DFT results

## tetragonal Cd4SnS3Te2 [No. 107]
PET-OMat-S (machine-learned potential) results
mean atomic volume: 25.3 Å3/atom

## V5Si2C [I4/mcm]
DFT-PBE results
mean atomic volume: 11.9 Å3/atom

## NaCrO2 [C2/m], -1.5% uniaxial strain along [001]
DFT-PBEsol results
mean atomic volume: 9.9 Å3/atom

## tetragonal PbCaSn2O6 [No. 123], at 8 GPa
SevenNet-0 (machine-learned potential) results
mean atomic volume: 13.1 Å3/atom

## In2AlAs2Sb [Imm2], -1.2% uniaxial strain along [001]
DFT-r2SCAN results
mean atomic volume: 28.6 Å3/atom

## GeSi3O8 [P2/m], -2.4% uniaxial strain along [100]
rigid-ion Morse (force field) results
mean atomic volume: 8.5 Å3/atom

## Ba3MnO5 [I4/mcm]
PBE+U results
mean atomic volume: 17.7 Å3/atom

## triclinic In2AlGaTe6 [No. 1]
MACE-MPA-0 (machine-learned potential) results
mean atomic volume: 35.7 Å3/atom